Simulation summary

Within HSE06 hybrid DFT, LiCuAlGaSe4 (I-4, No. 82) is found to have an excess enthalpy over a mechanical mixture of I-42m LiCuAl2Se4 and I-42m LiCuGa2Se4 of 0.852 meV per atom.